Computed values

## Si(001) slab with an additional 1 Al and 3 H (model 838195)
PBEsol results
total energy change from the initial state: -0.12 eV